First-principles data

- MnPt3Ni4 (P4/mmm), +0.5% biaxial strain in the (001) plane: LDA (remark: not the ground state; doubtful) average volume per atom 12.1 Å³ per atom
- Sc2AlGaN4 (Pm), at 10 GPa: SCAN+rVV10 calculated bandgap 2.04 eV